rev-vdW-DF2 gives O incorporated interstitially just under the mixed Co–Si termination of CoSi(100) (oxygen overlayer of 10.3 atoms/nm² (8 per cell), most loosely bound atom at its most stable interstitial site 2.15–4.3 Å deep, others left adsorbed) (remark: this method missed its lab check on pure metals; reference state: metastable, as a structure with a displaced host atom lies lower) an energy relative to O on the surface of 2.74 eV.
r²SCAN+rVV10 on rescaled rev-vdW-DF2 geometries predicts that subsurface O interstitial at the Al-terminated Al$_3$Ti(110) surface (oxygen overlayer of 5.7 atoms/nm² (4 per cell), most loosely bound atom at its most stable interstitial site 2.15–5 Å deep, others left adsorbed) (remark: the same calculation in rev-vdW-DF2 missed its lab check on pure metals; reference state: metastable, as a structure with another adatom moved lies lower) has an energy relative to O on the surface of 1.64 eV.